Computed values

formula; space group; system; functional; remark; formation energy with Fermi level at valence band top (charge +2) [eV]; formation energy with Fermi level at valence band top (charge +1) [eV]; formation energy with Fermi level at valence band top (charge 0) [eV]; formation energy with Fermi level at valence band top (charge -1) [eV]; formation energy with Fermi level at valence band top (charge -2) [eV]; formation energy with Fermi level at valence band top (charge -3) [eV]
BaZnSnS4; Fdd2, no. 43; Sn-site vacancy, 16b lattice site, (x, y, z) = (0.07, 0.38, 0.29), growth limit where this defect forms most easily; r²SCAN+rVV10 with HSE06 band edges; further charges may be stable; -0.33; 0.90; 1.86; 4.56; 6.55; 9.52